Simulation summary

r2SCAN predicts that RbZn₄P₃ (#166) has a B_0 of 56 GPa.